DFT results

| formula | space group | functional | formation energy [eV per atom] |
|---|---|---|---|
| AgCu$_2$GaS$_4$ | Pmn2$_1$ | r²SCAN | -0.43 |